Relaxed structures from a DFT study of these cases:
- C on O's site with added H near the interface of amorphous HfO2 on amorphous InGaZnO4
- C on O's site near the interface of amorphous HfO2 on amorphous InGaZnO4

They can include metastable forms and reference structures, such as a clean host or a free molecule. Learned potentials proposed many of the starting structures, and made any amorphous part.

A periodic cell (CGa20HHf40In20O159Zn20, charge +2, net moment 1 μB), relaxed in r2SCAN:
261
Lattice="11 0 0 0 11 0 0 0 26.3517" pbc="T T T"
O 7.878 1.06 0.064
O 6.052 8.414 0.137
In 1.726 9.341 0.252
O 5.202 0.095 0.448
O 4.368 5.725 0.438
Ga 0.87 4.377 0.715
O 3.439 8.288 0.682
O 10.358 5.606 0.836
In 9.516 2.191 0.9
Zn 5.246 2.029 0.999
O 0.218 7.967 1.153
Zn 6.969 7.513 1.627
O 7.642 9.807 1.556
O 7.18 5.453 1.707
In 4.875 9.593 1.832
In 1.89 1.098 1.864
In 9.699 9.534 1.907
O 0.741 10.325 1.868
O 0.771 2.892 1.982
O 1.836 5.418 2.002
Zn 7.286 0.609 2.132
O 3.666 2.218 2.186
Ga 9.013 5.545 2.208
In 3.658 6.615 2.213
O 6.634 2.429 2.35
O 8.771 7.466 2.349
O 9.244 3.708 2.612
Ga 0.689 6.837 2.55
O 9.247 0.93 2.713
O 3.235 10.559 2.735
O 5.35 7.768 2.82
Zn 2.942 3.825 2.895
Zn 6.217 4.201 2.91
O 2.031 7.888 3.195
O 4.54 4.88 3.477
Ga 1.725 9.715 3.542
O 5.854 10.879 3.454
Zn 4.267 1.029 3.705
O 10.471 5.965 3.656
In 0.102 3.869 3.786
Zn 8.225 2.483 3.858
O 10.291 9.28 3.979
O 1.223 0.674 4.088
In 10.215 0.355 4.63
O 1.987 4.013 4.608
O 7.653 5.949 4.619
In 9.096 7.585 4.586
In 5.787 7.096 4.769
Ga 6.809 10.337 4.907
O 3.694 6.735 5.002
O 7.244 8.602 5.032
O 6.842 3.211 5.059
O 10.122 2.686 5.177
O 8.211 0.554 5.324
O 2.41 9.644 5.306
O 3.808 1.865 5.416
In 3.699 4.683 5.57
Ga 7.279 4.741 5.97
Ga 3.009 8.077 5.995
In 2.09 0.639 6.057
Zn 5.55 2.079 6.106
O 5.956 0.038 6.406
O 5.612 5.466 6.403
O 9.778 7.552 6.609
O 0.025 10.714 6.55
O 4.725 8.422 6.772
Ga 10.619 3.138 6.901
Zn 0.254 8.826 6.864
Ga 7.873 0.917 7.137
O 1.714 7.57 7.159
O 1.031 1.976 7.439
O 0.04 4.848 7.433
O 8.354 4.819 7.469
Ga 4.827 10.088 7.523
O 6.63 2.185 7.739
O 3.22 4.413 7.682
Ga 9.666 6.126 7.727
Zn 5.53 6.922 7.743
O 9.306 2.151 7.813
Zn 1.742 5.776 7.83
O 3.142 10.816 7.819
O 8.559 10.632 8.275
In 10.525 0.519 8.528
Zn 2.404 2.736 8.479
O 7.209 7.178 8.687
O 0.594 9.661 9.009
In 7.927 3.386 9.056
O 5.772 10.271 9.092
In 7.608 9.084 9.242
Zn 5.723 1.26 9.35
O 4.195 2.49 9.298
Ga 4.474 4.42 9.289
O 4.522 6.331 9.287
Ga 2.395 10.098 9.377
O 10.099 6.792 9.501
O 1.825 6.066 9.754
O 3.65 8.834 9.868
O 6.258 4.399 9.977
Ga 10.851 8.425 10.214
O 1.473 2.92 10.268
O 7.299 1.845 10.404
O 9.304 3.933 10.544
Ga 3.137 7.155 10.505
O 10.206 1.061 10.59
In 6.335 6.455 10.573
O 2.429 0.326 10.72
Ga 1.6 4.63 10.825
O 9.195 9.167 10.766
Ga 9.69 5.662 10.932
O 3.521 4.427 11.021
Ga 4.941 9.589 11.032
O 6.507 8.569 11.099
O 1.374 8.139 11.211
O 5.402 0.381 11.31
In 3.276 2.23 11.288
In 8.43 0.413 11.418
Zn 0.758 0.484 11.587
O 8.174 6.312 11.741
O 4.434 6.663 11.919
Zn 6.511 2.87 11.973
O 0.204 5.039 12
C 5.051 1.283 12.236
In 10.006 3.034 12.366
In 8.39 8.414 12.683
O 4.13 9.275 12.665
O 0.158 10.018 12.688
Ga 4.101 4.966 12.772
O 8.205 2.027 12.973
Ga 1.008 8.413 13.027
O 5.883 4.332 13.097
O 0.532 1.771 13.165
O 2.904 3.433 13.238
O 7.954 10.446 13.186
H 5.032 0.894 13.26
O 10.305 7.498 13.334
Zn 5.27 7.892 13.38
O 1.899 6.743 13.514
Zn 7.478 5.62 13.553
O 9.527 4.506 13.892
O 7.014 7.49 13.888
Hf 0.089 5.828 14.102
Zn 10.646 10.94 14.182
Zn 3.492 9.945 14.287
Hf 2.161 2.06 14.51
O 4.222 5.706 14.592
Hf 7.722 0.939 14.75
O 1.775 8.897 14.818
O 3.514 0.633 15.055
O 6.079 2.323 15.255
Hf 2.877 7.1 15.297
O 4.489 8.471 15.325
Hf 5.369 4.226 15.411
O 9.304 0.035 15.522
O 7.18 5.091 15.454
O 0.933 0.303 15.647
O 8.926 2.441 15.712
O 0.876 2.83 15.764
O 1.555 5.574 15.774
O 6.2 10.834 15.805
O 3.533 3.074 15.881
O 10.085 6.09 15.852
Hf 8.96 4.413 16.094
Hf 4.857 1.34 16.519
Hf 10.476 1.451 16.743
Hf 5.849 9.006 16.771
Hf 1.075 9.628 16.818
O 7.467 7.935 16.967
O 2.218 7.76 17.153
O 10.637 8.182 17.198
Hf 1.983 3.462 17.399
O 5.429 4.405 17.394
Hf 0.471 6.327 17.415
O 10.779 4.174 17.474
O 4.98 7.412 17.834
O 8.207 4.698 17.916
O 10.545 10.642 17.858
O 6.008 1.542 18.104
O 2.452 10.297 18.055
O 3.537 2.288 18.242
Hf 6.651 6.117 18.203
Hf 8.939 8.7 18.231
O 1.075 1.92 18.309
O 9.329 1.945 18.35
O 5.114 9.957 18.429
O 2.034 5.202 18.504
O 7.92 10.372 18.595
Hf 3.486 8.499 18.977
Hf 5.252 3.256 19.211
Hf 9.797 3.783 19.264
O 10.523 6.062 19.263
O 8.032 7.19 19.291
Hf 2.581 0.832 19.596
Hf 9.624 0.404 19.657
O 1.604 7.829 19.688
Hf 6.318 0.256 19.794
O 5.773 5.347 19.769
O 9.936 8.948 19.998
O 6.841 2.559 20.247
O 4.563 1.274 20.341
Hf 1.341 5.805 20.37
O 0.531 0.178 20.508
O 8.591 4.761 20.492
O 2.986 9.963 20.505
O 0.44 4.015 20.614
O 4.217 7.621 20.626
O 9.708 2.205 20.774
O 4.127 3.835 20.789
Hf 9.215 6.645 20.942
O 8.08 0.19 20.962
Hf 0.729 9.159 21.066
O 2.266 1.988 21.279
O 5.975 9.9 21.433
Hf 4.637 5.741 21.616
O 0.125 6.995 21.727
Hf 7.553 3.588 21.818
Hf 0.396 2.252 21.86
O 7.94 7.826 21.917
O 2.511 5.941 21.971
Hf 4.158 9.225 22.231
Hf 4.111 2.34 22.31
O 6.478 5.226 22.305
Hf 7.884 9.783 22.433
O 2.066 8.7 22.562
O 10.092 9.574 22.56
O 4.012 0.224 22.811
O 8.906 5.55 22.832
O 6.133 2.452 22.896
O 5.057 7.398 23.07
O 4.117 4.304 23.207
O 8.698 2.877 23.33
O 0.603 0.826 23.427
O 0.4 3.419 23.493
Hf 1.523 6.977 23.459
Hf 7.23 6.727 23.581
O 8.511 0.083 24.033
O 7.203 8.766 24.133
O 3.243 2.122 24.267
Hf 9.675 4.426 24.391
Hf 10.397 10.432 24.393
O 6.115 0.313 24.549
O 3.945 9.274 24.493
Hf 7.268 2.02 24.62
O 0.079 6.039 24.571
O 2.944 6.362 24.698
Hf 4.117 0.245 24.851
O 5.873 5.858 24.897
O 0.622 8.636 24.893
Hf 1.192 2.08 24.982
Hf 3.989 4.368 25.177
O 8.501 6.362 25.226
Hf 4.571 7.447 25.333
O 5.554 3.073 25.721
O 8.221 3.629 25.668
Hf 7.267 10.043 25.807
O 10.794 0.818 25.912
O 10.746 3.345 25.918
Hf 10.163 7.288 25.873
O 9.298 9.247 25.916
O 2.248 3.711 25.999
O 2.376 0.405 26.097
Zn 6.817 4.846 26.272

A periodic cell (CGa20HHf40In20O159Zn20, charge +1), relaxed in r2SCAN:
261
Lattice="11 0 0 0 11 0 0 0 26.3517" pbc="T T T"
O 7.875 1.059 0.054
O 6.046 8.401 0.138
In 1.72 9.328 0.244
O 5.186 0.084 0.447
O 4.358 5.714 0.431
Ga 0.86 4.346 0.715
O 3.434 8.278 0.666
O 10.357 5.593 0.842
In 9.525 2.169 0.907
Zn 5.239 2.022 1.006
O 0.208 7.956 1.137
O 7.636 9.803 1.543
Zn 6.952 7.494 1.639
O 7.164 5.433 1.719
In 4.858 9.578 1.832
In 1.887 1.065 1.894
In 9.691 9.532 1.895
O 0.74 10.303 1.86
O 0.737 2.848 1.967
O 1.826 5.37 2.005
Zn 7.28 0.609 2.118
O 3.658 2.184 2.198
Ga 8.998 5.525 2.207
In 3.649 6.589 2.215
O 6.632 2.428 2.343
O 8.765 7.455 2.331
Ga 0.671 6.799 2.516
O 9.232 3.686 2.618
O 9.253 0.897 2.694
O 5.332 7.755 2.831
O 3.223 10.505 2.788
Zn 2.963 3.797 2.924
Zn 6.22 4.189 2.973
O 2.022 7.846 3.145
O 5.851 10.87 3.425
O 4.524 4.88 3.49
O 10.457 5.944 3.642
Ga 1.681 9.653 3.555
Zn 4.256 0.992 3.725
In 0.101 3.853 3.778
Zn 8.217 2.461 3.876
O 10.302 9.269 3.954
O 1.231 0.645 4.09
In 10.217 0.345 4.622
O 1.982 3.972 4.612
O 7.625 5.96 4.614
In 9.09 7.578 4.569
In 5.75 7.115 4.801
Ga 6.815 10.344 4.879
O 6.811 3.231 5.035
O 3.637 6.717 5.021
O 7.248 8.61 5.002
O 10.14 2.671 5.178
O 8.203 0.585 5.284
O 3.79 1.811 5.426
O 2.221 9.516 5.363
In 3.648 4.691 5.624
Ga 7.266 4.75 5.969
In 2.068 0.602 6.075
Zn 5.522 2.082 6.128
Ga 2.977 8.019 6.082
O 5.945 0.04 6.357
O 5.593 5.47 6.396
O 0.001 10.726 6.534
O 9.849 7.531 6.553
O 4.745 8.396 6.721
Ga 10.649 3.122 6.905
Zn 0.308 8.816 6.866
Ga 7.884 0.928 7.114
O 1.769 7.524 7.349
O 0.085 4.828 7.439
O 8.392 4.816 7.424
O 1.047 1.96 7.481
Ga 4.845 10.073 7.479
O 6.646 2.184 7.716
O 3.213 4.378 7.728
Ga 9.716 6.111 7.678
O 9.315 2.145 7.794
Zn 5.511 6.9 7.767
O 3.122 10.69 7.752
Zn 1.744 5.724 8.078
O 8.553 10.614 8.222
In 10.515 0.496 8.521
Zn 2.359 2.744 8.596
O 7.206 7.2 8.657
O 0.554 9.604 8.92
O 5.775 10.264 9.033
In 7.962 3.385 9.053
In 7.576 9.105 9.236
O 4.22 2.409 9.26
Ga 4.515 4.356 9.313
O 4.5 6.29 9.287
Ga 2.371 9.962 9.309
Zn 5.786 1.23 9.378
O 10.154 6.78 9.446
O 6.324 4.452 9.848
O 3.669 8.774 9.877
O 1.889 5.847 10.026
Ga 10.819 8.431 10.178
O 7.333 1.881 10.408
O 1.566 2.851 10.441
O 9.375 3.933 10.506
In 6.367 6.454 10.547
Ga 3.153 7.098 10.516
O 2.379 0.231 10.583
O 10.195 1.028 10.553
O 9.18 9.172 10.744
Ga 9.764 5.66 10.887
O 3.772 4.255 11.086
O 6.485 8.563 11.094
Ga 4.896 9.577 11.081
O 1.34 8.159 11.161
O 5.486 0.309 11.302
In 3.392 2.008 11.251
Ga 1.804 4.464 11.265
In 8.414 0.431 11.416
Zn 0.784 0.574 11.547
O 8.234 6.329 11.688
O 4.461 6.675 11.911
O 0.166 5.035 12.079
Zn 6.467 2.734 12.177
C 5.137 1.242 12.305
In 9.976 3.102 12.385
In 8.385 8.418 12.65
O 4.078 9.251 12.713
O 0.22 10.094 12.682
Ga 4.174 5.025 12.781
O 8.262 2.035 13
Ga 1.018 8.469 12.989
O 0.522 1.843 13.148
O 2.539 3.929 13.197
O 5.933 4.37 13.182
O 7.984 10.455 13.194
H 4.927 0.759 13.258
O 10.318 7.552 13.351
Zn 5.267 7.902 13.421
O 1.892 6.834 13.519
Zn 7.577 5.633 13.563
O 9.427 4.6 13.912
O 7.026 7.481 13.857
Hf 0.105 5.873 14.092
Zn 10.648 10.954 14.187
Zn 3.468 10.043 14.304
Hf 2.174 2.261 14.365
O 4.288 5.835 14.601
Hf 7.722 0.959 14.745
O 1.779 8.956 14.85
O 3.461 0.778 15.003
O 6.128 2.414 15.265
Hf 2.884 7.169 15.295
Hf 5.422 4.332 15.406
O 4.48 8.565 15.363
O 9.288 0.057 15.532
O 7.195 5.231 15.576
O 0.89 0.308 15.673
O 8.95 2.475 15.705
O 0.895 2.848 15.715
O 3.557 3.211 15.772
O 1.581 5.62 15.774
O 6.158 10.893 15.798
O 10.114 6.106 15.867
Hf 8.975 4.443 16.109
Hf 4.843 1.444 16.455
Hf 10.486 1.472 16.732
Hf 5.849 9.063 16.796
Hf 1.073 9.654 16.82
O 7.471 7.989 16.954
O 2.229 7.781 17.17
O 10.644 8.2 17.201
Hf 1.989 3.498 17.346
O 5.431 4.406 17.409
Hf 0.494 6.356 17.415
O 10.796 4.176 17.458
O 4.991 7.426 17.82
O 8.231 4.69 17.948
O 10.528 10.653 17.877
O 2.471 10.319 18.048
O 5.97 1.535 18.086
O 3.54 2.322 18.164
Hf 6.659 6.122 18.166
Hf 8.944 8.724 18.218
O 1.09 1.945 18.28
O 9.333 1.966 18.35
O 2.044 5.206 18.499
O 5.125 9.935 18.495
O 7.91 10.392 18.593
Hf 3.488 8.506 18.969
Hf 5.247 3.267 19.192
Hf 9.803 3.804 19.257
O 10.532 6.054 19.257
O 8.042 7.192 19.26
Hf 2.575 0.85 19.565
Hf 9.606 0.431 19.65
O 1.599 7.831 19.684
Hf 6.302 0.264 19.782
O 5.783 5.363 19.753
O 9.929 8.913 20.003
O 6.833 2.556 20.228
O 4.536 1.288 20.313
Hf 1.345 5.802 20.366
O 0.51 0.192 20.498
O 8.604 4.774 20.506
O 2.955 9.973 20.503
O 0.45 4.013 20.616
O 4.212 7.629 20.622
O 9.69 2.227 20.779
O 4.122 3.845 20.773
Hf 9.215 6.67 20.925
O 8.069 0.193 20.961
Hf 0.729 9.167 21.054
O 2.257 1.99 21.268
O 5.962 9.913 21.439
Hf 4.643 5.745 21.6
O 0.126 6.989 21.725
Hf 7.554 3.579 21.798
Hf 0.388 2.251 21.852
O 7.919 7.826 21.904
O 2.516 5.946 21.965
Hf 4.146 9.228 22.223
Hf 4.1 2.342 22.298
O 6.477 5.216 22.299
Hf 7.869 9.783 22.425
O 2.056 8.702 22.559
O 10.082 9.57 22.551
O 4.002 0.227 22.803
O 8.906 5.568 22.838
O 6.126 2.444 22.881
O 5.053 7.394 23.061
O 4.112 4.299 23.196
O 8.689 2.876 23.321
O 0.596 0.819 23.419
O 0.392 3.411 23.49
Hf 1.514 6.975 23.451
Hf 7.226 6.719 23.575
O 8.5 0.08 24.024
O 7.196 8.76 24.13
O 3.232 2.119 24.257
Hf 9.661 4.425 24.384
Hf 10.387 10.423 24.383
O 6.106 0.311 24.55
O 3.944 9.272 24.482
Hf 7.26 2.02 24.613
O 0.074 6.032 24.57
O 2.937 6.358 24.69
Hf 4.109 0.244 24.847
O 5.867 5.851 24.892
O 0.613 8.629 24.882
Hf 1.182 2.067 24.979
Hf 3.976 4.362 25.167
O 8.49 6.358 25.232
Hf 4.566 7.441 25.325
O 8.198 3.636 25.65
O 5.536 3.063 25.719
Hf 7.257 10.035 25.803
O 10.788 0.802 25.904
O 10.728 3.332 25.91
Hf 10.152 7.28 25.866
O 9.29 9.241 25.904
O 2.237 3.7 25.989
O 2.372 0.396 26.098
Zn 6.791 4.835 26.284

A periodic cell (CGa20HHf40In20O159Zn20, charge +2, net moment 1 μB), relaxed in r2SCAN:
261
Lattice="11 0 0 0 11 0 0 0 26.3517" pbc="T T T"
O 7.929 1.146 0.085
O 6.083 8.465 0.163
In 1.765 9.382 0.271
O 5.258 0.124 0.463
O 4.394 5.771 0.453
Ga 0.86 4.407 0.717
O 3.468 8.321 0.709
O 10.359 5.634 0.8
Zn 5.264 2.063 0.992
In 9.604 2.175 0.959
O 0.249 7.982 1.162
Zn 6.973 7.52 1.631
O 7.689 9.866 1.565
O 7.196 5.475 1.688
In 1.907 1.124 1.869
In 9.722 9.516 1.93
In 4.91 9.624 1.85
O 0.759 10.341 1.895
O 0.741 2.896 1.971
O 1.838 5.438 2.009
Zn 7.307 0.651 2.159
O 3.67 2.256 2.179
Ga 9.03 5.572 2.183
In 3.675 6.642 2.227
O 6.605 2.443 2.396
O 8.77 7.483 2.363
O 9.249 3.742 2.613
Ga 0.712 6.867 2.574
O 3.263 10.603 2.732
O 9.252 0.977 2.777
O 5.365 7.79 2.841
Zn 2.959 3.866 2.887
Zn 6.237 4.236 2.894
O 2.054 7.915 3.216
O 4.562 4.897 3.481
Ga 1.768 9.751 3.546
O 5.875 10.893 3.476
Zn 4.311 1.084 3.693
O 10.482 5.987 3.655
In 0.1 3.885 3.795
Zn 8.244 2.518 3.881
O 10.273 9.275 4.007
O 1.221 0.688 4.104
O 1.988 4.021 4.592
O 7.645 5.941 4.634
In 9.087 7.577 4.615
In 10.214 0.347 4.659
In 5.776 7.09 4.789
Ga 6.815 10.33 4.932
O 3.683 6.71 5.005
O 6.869 3.195 5.099
O 7.237 8.592 5.06
O 10.112 2.704 5.186
O 2.468 9.673 5.294
O 8.221 0.521 5.382
O 3.819 1.917 5.409
In 3.705 4.646 5.579
Ga 7.273 4.74 5.99
Ga 2.99 8.071 5.963
In 2.101 0.661 6.052
Zn 5.558 2.073 6.12
O 5.939 0.027 6.423
O 5.601 5.452 6.415
O 0.028 10.702 6.572
O 9.739 7.533 6.664
O 4.711 8.397 6.766
Ga 10.599 3.138 6.915
Zn 0.21 8.81 6.897
O 1.687 7.566 7.115
Ga 7.858 0.904 7.178
O 1.014 1.974 7.436
O 0.015 4.844 7.462
O 8.326 4.817 7.504
Ga 4.799 10.065 7.51
O 3.193 4.391 7.684
O 9.295 2.145 7.836
O 6.608 2.171 7.764
Zn 1.736 5.77 7.788
Ga 9.642 6.111 7.795
Zn 5.475 6.895 7.762
O 3.122 10.809 7.79
O 8.527 10.635 8.35
In 10.52 0.513 8.541
Zn 2.368 2.716 8.511
O 7.152 7.16 8.724
O 0.528 9.606 9.011
In 7.905 3.387 9.07
O 5.724 10.253 9.102
O 4.15 2.482 9.326
Ga 4.422 4.394 9.331
O 4.481 6.295 9.308
In 7.57 9.056 9.28
Ga 2.338 10.053 9.311
Zn 5.686 1.27 9.37
O 10 6.753 9.594
O 1.79 6.066 9.706
O 3.595 8.787 9.766
O 6.218 4.37 10.015
Ga 10.8 8.385 10.249
O 1.407 2.918 10.286
O 7.293 1.829 10.386
Ga 3.08 7.148 10.511
O 2.39 0.325 10.606
O 10.225 1.058 10.611
O 9.186 3.956 10.632
In 6.271 6.428 10.587
Ga 1.541 4.647 10.786
O 9.136 9.127 10.788
Ga 4.864 9.641 10.908
O 3.441 4.415 11.063
Ga 9.579 5.67 11.076
O 6.392 8.54 11.146
O 1.35 8.086 11.209
O 5.434 0.383 11.316
In 3.206 2.212 11.336
In 8.422 0.38 11.371
Zn 0.779 0.372 11.579
Zn 6.545 2.898 11.93
O 8.036 6.326 11.912
O 4.38 6.615 11.941
O 0.167 5.025 11.981
C 5.012 1.286 12.211
In 10.107 2.941 12.307
O 3.939 9.353 12.486
O 0.108 9.929 12.65
Ga 4.035 4.901 12.839
In 8.37 8.397 12.775
O 8.257 1.997 12.924
Ga 0.96 8.324 13.024
O 5.824 4.272 13.095
Zn 5.171 7.996 13.136
O 7.969 10.414 13.131
O 0.622 1.666 13.158
H 5.062 0.948 13.253
O 2.916 3.342 13.308
O 10.258 7.397 13.267
O 1.905 6.646 13.488
Zn 7.092 5.752 13.653
O 9.752 4.27 13.974
Hf 0.09 5.736 14.117
O 6.835 7.683 14.088
Zn 10.763 10.941 14.148
Zn 3.304 9.898 14.171
Hf 2.196 1.991 14.631
Hf 7.802 0.931 14.67
O 4.195 5.517 14.69
O 1.671 8.813 14.793
O 4.357 8.338 14.985
O 3.578 0.527 15.073
O 6.082 2.064 15.305
Hf 2.859 6.972 15.272
O 9.389 0.013 15.449
O 7.122 4.95 15.408
Hf 5.279 3.935 15.509
O 6.491 10.533 15.619
O 0.987 0.263 15.674
O 8.883 2.39 15.753
O 0.816 2.759 15.797
O 1.488 5.514 15.773
O 10.024 6.089 15.809
O 3.42 3.022 16
Hf 8.93 4.376 16.027
Hf 5.948 8.589 16.226
Hf 5.076 0.644 16.532
Hf 10.449 1.408 16.735
Hf 1.041 9.584 16.83
O 7.617 7.816 16.937
O 2.225 7.764 17.112
O 10.593 8.168 17.248
O 5.479 4.304 17.425
Hf 0.403 6.311 17.392
Hf 1.913 3.455 17.455
O 10.781 4.205 17.479
O 4.864 9.82 17.504
O 5.075 7.265 17.576
O 8.248 4.691 17.89
O 10.46 10.596 17.861
O 2.333 10.316 18.111
O 5.828 1.411 18.184
Hf 6.701 6.063 18.201
O 0.978 1.879 18.333
Hf 8.876 8.757 18.253
O 9.303 1.948 18.351
O 2.012 5.266 18.479
O 3.365 2.491 18.551
Hf 3.53 8.54 18.82
O 7.889 10.441 18.771
Hf 5.186 3.255 19.235
Hf 9.819 3.789 19.249
O 10.538 6.107 19.275
O 7.993 7.22 19.324
Hf 2.584 0.869 19.63
Hf 9.706 0.446 19.669
O 1.661 7.921 19.685
O 5.792 5.324 19.766
Hf 6.497 0.512 20.021
O 9.888 8.907 20.041
O 6.912 2.592 20.243
Hf 1.382 5.878 20.34
O 3.405 10.035 20.315
O 0.623 0.101 20.49
O 4.643 1.393 20.459
O 8.609 4.783 20.459
O 4.305 7.625 20.468
O 0.483 4.091 20.628
O 9.834 2.239 20.731
O 4.134 3.907 20.845
Hf 9.224 6.677 20.918
O 8.246 0.324 21.114
Hf 0.654 9.122 21.076
O 2.278 1.989 21.344
O 6.102 10.008 21.451
Hf 4.665 5.815 21.576
O 0.145 7.038 21.73
Hf 7.589 3.687 21.846
Hf 0.435 2.376 21.906
O 2.553 6.029 21.952
O 7.992 7.866 21.952
Hf 4.236 9.289 22.137
Hf 4.133 2.413 22.338
O 6.489 5.297 22.309
O 2.14 8.778 22.466
Hf 7.965 9.816 22.477
O 10.132 9.584 22.614
O 4.053 0.247 22.814
O 8.902 5.542 22.802
O 6.185 2.519 22.903
O 5.084 7.481 23.006
O 4.136 4.366 23.238
O 8.788 2.902 23.285
Hf 1.59 7.064 23.444
O 0.594 0.907 23.454
O 0.476 3.517 23.531
Hf 7.25 6.782 23.583
O 8.558 0.131 24.085
O 7.22 8.827 24.156
O 3.263 2.151 24.29
Hf 9.709 4.492 24.384
Hf 10.447 10.485 24.434
O 0.125 6.111 24.533
O 3.955 9.311 24.519
O 6.153 0.381 24.569
Hf 7.347 2.064 24.602
O 2.973 6.428 24.706
Hf 4.154 0.272 24.849
O 5.888 5.946 24.898
O 0.686 8.701 24.892
Hf 1.231 2.121 25.007
Hf 3.995 4.425 25.194
O 8.556 6.441 25.185
Hf 4.593 7.517 25.346
O 8.194 3.735 25.565
O 5.561 3.142 25.746
Hf 7.298 10.105 25.83
O 10.732 3.359 25.919
Hf 10.212 7.338 25.851
O 9.343 9.287 25.932
O 10.863 0.832 25.97
O 2.25 3.764 26.012
O 2.421 0.439 26.116
Zn 6.779 4.864 26.266
